First-principles data

alpha-NiS (P63/mmc) by HSE → density of electronic states g(E) within roughly 0.2 eV on either side of the Fermi level 0.487 states/eV per atom
LaRhAl5 (P4/mmm) by SCAN+rVV10 → density of electronic states g(E) within roughly 0.2 eV on either side of the Fermi level 0.238 states/eV per atom
CaLaPdZn2 (Imm2), +2.4% biaxial strain in the (100) plane, other dimensions held by HSE → density of electronic states g(E) within roughly 0.2 eV on either side of the Fermi level 0.629 states/eV per atom, E(ε) − E(0) 9.031 meV atom⁻¹, average in-plane normal stress (+ tensile, − compressive) 2.428 GPa
Cr3N2 (R-3m), on the lattice of Mo3N2 by GGA-PBEsol → density of electronic states g(E) within roughly 0.2 eV on either side of the Fermi level 1.091 states/eV per atom
La<sub>2</sub>Ge<sub>2</sub>Se (R-3m, #166), at 4 GPa by r²SCAN+SOC → density of electronic states g(E) within roughly 0.2 eV on either side of the Fermi level 0.330 states/eV per atom
InHf<sub>2</sub>B<sub>2</sub> (Cmmm, #65), fixed Ti<sub>2</sub>InB<sub>2</sub> cell by r²SCAN-L → density of electronic states g(E) within roughly 0.2 eV on either side of the Fermi level 0.277 states/eV per atom
Ni<sub>2</sub>BaSbAs (I4mm, #107) by PBEsol+SOC → density of electronic states g(E) within roughly 0.2 eV on either side of the Fermi level 0.716 states/eV per atom
InSc<sub>2</sub>CdN (P4/mmm, #123) by HSE → density of electronic states g(E) within roughly 0.2 eV on either side of the Fermi level 0.264 states/eV per atom
CdRhHf<sub>4</sub> (P4/mmm, #123), fixed Hf<sub>4</sub>RhIn cell by r²SCAN → density of electronic states g(E) within roughly 0.2 eV on either side of the Fermi level 0.618 states/eV per atom, ħω_p (directional average) 3.739 eV, intraband plasma frequency ω<sub>p</sub> (E ∥ ab) 4.269 eV, c-axis unscreened plasma energy 2.342 eV, direction-averaged resistivity scaling figure of merit (ρ<sub>0λ</sub>) 15.42 10⁻¹⁶ Ω m², ρλ perpendicular to the c-axis 12.14 10⁻¹⁶ Ω m²
VFeCoGa (F-43m) by N12 → density of electronic states g(E) within roughly 0.2 eV on either side of the Fermi level 0.838 states/eV per atom, mean magnitude of the group velocity on the Fermi surface 1.398 10⁵ m/s, spin polarization around the Fermi energy 83.15 %, largest local spin magnetic moment μ<sub>spin</sub> 0.537 Bohr magnetons
ZnAu<sub>2</sub>Pt (P4/mmm, #123) by HSE → density of electronic states g(E) within roughly 0.2 eV on either side of the Fermi level 0.136 states/eV per atom, VRH shear modulus G 58.84 GPa, isotropic Young's modulus in the Voigt–Reuss–Hill (VRH) scheme 158.2 GPa, elastic stiffness coefficient c<sub>11</sub> 226.9 GPa, elastic stiffness coefficient c<sub>12</sub> 132.3 GPa, elastic stiffness coefficient c<sub>13</sub> 145.2 GPa
AgPtCa<sub>6</sub> (Amm2, #38), uniaxial strain ∥ [010]: +0.75% by TM → density of electronic states g(E) within roughly 0.2 eV on either side of the Fermi level 0.760 states/eV per atom
RhAl<sub>2</sub> (Pmmm, #47), fixed Al<sub>2</sub>Cu cell by HSE (remark: doubtful: it relaxed to a cell whose proportions differ from the given one's by over 8%) → density of electronic states g(E) within roughly 0.2 eV on either side of the Fermi level 0.245 states/eV per atom
In<sub>3</sub>Ni<sub>2</sub> (P-3m1, #164), +2% (11-20) biaxial strain, out-of-plane dimension fixed by WC → density of electronic states g(E) within roughly 0.2 eV on either side of the Fermi level 0.347 states/eV per atom
C54 TiGe<sub>2</sub>, (100) plane strained biaxially by +2% by DFT-LDA → density of electronic states g(E) within roughly 0.2 eV on either side of the Fermi level 0.383 states/eV per atom, E(ε) − E(0) 11.52 meV atom⁻¹, average in-plane normal stress (+ tensile, − compressive) 5.741 GPa
TiNi2Si2 (I4/mmm) by HSE → density of electronic states g(E) within roughly 0.2 eV on either side of the Fermi level 0.513 states/eV per atom, VRH shear modulus G 62.30 GPa, isotropic Young's modulus in the Voigt–Reuss–Hill (VRH) scheme 167.9 GPa, elastic stiffness coefficient c<sub>11</sub> 211.3 GPa, elastic stiffness coefficient c<sub>12</sub> 157.4 GPa, elastic stiffness coefficient c<sub>13</sub> 156.0 GPa
LaRh2NiB (P4/mmm) by r²SCAN → density of electronic states g(E) within roughly 0.2 eV on either side of the Fermi level 0.165 states/eV per atom, ħω_p (directional average) 2.853 eV, intraband plasma frequency ω<sub>p</sub> (E ∥ ab) 3.123 eV, c-axis unscreened plasma energy 2.219 eV, direction-averaged resistivity scaling figure of merit (ρ<sub>0λ</sub>) 39.73 10⁻¹⁶ Ω m², ρλ perpendicular to the c-axis 33.98 10⁻¹⁶ Ω m²
PdGe (P2<sub>1</sub>3, #198), at 15 GPa by optB88-vdW → density of electronic states g(E) within roughly 0.2 eV on either side of the Fermi level 0.306 states/eV per atom
Cu<sub>3</sub>Mg<sub>2</sub>Ge (R-3m, #166) by SG4 → density of electronic states g(E) within roughly 0.2 eV on either side of the Fermi level 0.270 states/eV per atom
InTi<sub>3</sub> (I4/mmm, #139) by SOGGA → density of electronic states g(E) within roughly 0.2 eV on either side of the Fermi level 0.938 states/eV per atom, mean magnitude of the group velocity on the Fermi surface 2.412 10⁵ m/s, ħω_p (directional average) 3.205 eV, intraband plasma frequency ω<sub>p</sub> (E ∥ ab) 3.708 eV, c-axis unscreened plasma energy 1.823 eV, direction-averaged resistivity scaling figure of merit (ρ<sub>0λ</sub>) 14.67 10⁻¹⁶ Ω m²
LiTi<sub>2</sub> (I4/mmm, #139) by r²SCAN+SOC → density of electronic states g(E) within roughly 0.2 eV on either side of the Fermi level 0.671 states/eV per atom, mean magnitude of the group velocity on the Fermi surface 3.234 10⁵ m/s
GaNi<sub>8</sub> (I4/mmm, #139) by HSE → density of electronic states g(E) within roughly 0.2 eV on either side of the Fermi level 0.238 states/eV per atom, spin polarization around the Fermi energy -17.84 %, largest local spin magnetic moment μ<sub>spin</sub> 0.833 Bohr magnetons
ScGe<sub>2</sub>BiSe<sub>5</sub> (P3m1, #156) by HSE → density of electronic states g(E) within roughly 0.2 eV on either side of the Fermi level 0.166 states/eV per atom
ordered AlSb<sub>0.75</sub>As<sub>0.25</sub> (R-3m, #166), at 3 GPa by GGA-PBEsol → density of electronic states g(E) within roughly 0.2 eV on either side of the Fermi level 0.395 states/eV per atom